DFT results

Within DFT-PBE, trigonal Pb6S5Se (space group P-3m1) (remark: doubtful) is found to have a hole mass (harmonic mean over directions) of 0.145 m_e. Within MACE-MPA-0 (machine-learned potential), GaBNP (space group P3m1) is found to have an energy of formation of -0.31 eV/atom. Within DFT-PBEsol, orthorhombic WTiO4 (space group Cmmm) (+3% biaxial strain in the (010) plane) is found to have a volume of 11.2 Å³/atom. tetragonal InSi2TaO8 (space group I-4m2) (on the lattice of BiSi2TaO8) was studied in HSE06@PBE, where its theoretical band gap equals 5.11 eV. Ti3InN4 (space group Pm-3m) was studied in DFT-r2SCAN, where its energy of formation equals -1.20 eV/atom. rhombohedral CrMn4Co10Si5 (space group R-3m) was studied in DFT-PBE, where its volume equals 11.1 Å³/atom. NiCdPb8 (space group C222) was studied in PET-OMat-S (machine-learned potential) (remark: without LO-TO splitting), where its top optical phonon equals 141 cm-1. monoclinic InGaAl2AsSb3 (space group Pm) (-2% uniaxial strain along [010]) was studied in DFT-r2SCAN, where its longest distance from As to its first shell of neighbours equals 2.543 Å and its mean transverse strain equals 0.452 %. Within DFT-PBE, Ni2Ge (space group Pnma) (-0.75% biaxial strain in the (001) plane) is found to have a density of states within about 0.4 eV of the Fermi level of 0.493 states/eV per atom, an energy relative to the unstrained cell of 1.092 meV/atom and a mean in-plane stress, positive in tension of -1.755 GPa. tetragonal TaNiAl2 (space group I-4m2) was studied in DFT-PBEsol, where its density of states at the Fermi level equals 0.740 states/eV per atom and its mean Fermi velocity equals 3.361 10⁵ m/s. NbAg (space group Pmma) was studied in DFT-PBEsol, where its density of states within about 0.2 eV of the Fermi level equals 0.615 states/eV per atom and its mean Fermi velocity equals 5.013 10⁵ m/s. tetragonal La2FeAlO6 (space group P4/mmm) was studied in DFT-PBE (remark: doubtful), where its lattice constant a equals 5.413 Å. trigonal GaCu2InO4 (space group P-3m1) was studied in DFT-PBEsol, where its volume equals 12.5 Å³/atom. Within DFT-PBE, hexagonal cadmium(II) sulfide is found to have an elastic Debye temperature of 218.8 K. Experimentally, it has a Debye temperature of 219 K (wurtzite, 0 K). Within DFT-HSE06, monoclinic GeBi2S2Te2 (space group Cm) (at 4 GPa) is found to have a theoretical band gap of 0.38 eV. Within DFT-PBE, LiInTe2 (space group P3m1) (+2.25% biaxial strain in the (0001) plane, other dimensions held) (remark: without LO-TO splitting) is found to have a top optical phonon of 315 cm-1. Cd2AsBr (space group P3m1) was studied in PET-OMAD-S+D3(BJ) (machine-learned potential), where its energy of formation equals -0.25 eV/atom. TiHfS4 (space group P-3m1) was studied in PBE+D3(BJ) (remark: doubtful: the gap is so narrow that the bands may be crossed or inverted), where its theoretical band gap equals 0.14 eV. A two-dimensional crystal of molybdenum(IV) selenide (+0.5% biaxial strain in its plane) was studied in revPBE (remark: without LO-TO splitting), where its top optical phonon equals 330 cm-1. WMoS2Se2 (space group P-6m2) (-3% biaxial strain in the (0001) plane) was studied in PBE+D3(BJ), where its lattice constant a equals 3.118 Å, its lattice constant c equals 12.55 Å, its density equals 7.889 g/cm³, its mean distance to the nearest neighbour equals 2.452 Å, its shortest distance from W to its first shell of neighbours equals 2.511 Å and its longest distance from W to its first shell of neighbours equals 2.511 Å. CuF (space group Fm-3m) was studied in DFT (LDA), where its volume equals 10.7 Å³/atom. trigonal Mg2Cd3Zn3O8 (space group P3m1) (+1.2% biaxial strain in the (11-20) plane) was studied in DFT-PBEsol, where its energy relative to the unstrained cell equals 1.783 meV/atom and its mean in-plane stress, positive in tension equals 1.920 GPa. InGa3N4 (space group Pm) was studied in DFT-PBE (remark: doubtful), where its mean electronic relative permittivity equals 7.650 and its long-wavelength refractive index (mean over directions) equals 2.766. Mn (space group Im-3m) (at 6 GPa) was studied in DFT-PBEsol (remark: doubtful), where its largest spin moment on one atom equals 0.592 μB. When Mn (γ) at ambient pressure is measured, the ordered moment is 2.3 μB (for Mn, antiferromagnetic state).